Simulation summary

Task: estimate the rev-vdW-DF2 result for SnSbTe3 in R-3, #148.
Answer: volume 34.4 Å³/atom

Task: estimate the DFT-HSE06 result for K6OSe2 in P-3m1, #164 ([1-100], [0001] shear strain component = +3%).
Answer: calculated smallest direct gap 2.689 eV, median energy of the optical transitions 6.649 eV, energy relative to the unstrained cell 1.043 meV/atom and shear stress 0.372 GPa

Task: estimate the DFT-r2SCAN result for BaAu2Si in P6_3/mmc, #194.
Answer: volume 24.7 Å³/atom

Q: What does DFT-HSE06 give for Hf2CoMg in F-43m?
A: The net moment is 0.25 μB/atom.